DFT results

rigid-ion Morse (force field) predicts that Ruddlesden–Popper Sr₃Ti₂O₇ (-1% biaxial strain parallel to (001)) has a strain energy of 1.812 meV per atom and a direction-averaged in-plane stress σ_ip (positive for tension) of -2.252 GPa.